Simulation summary

Li2TaAsO6 [P4/m] | MACE-MPA-0 (machine-learned potential) | min. optical phonon freq. at Γ (imag. as negative): -216.6 1/cm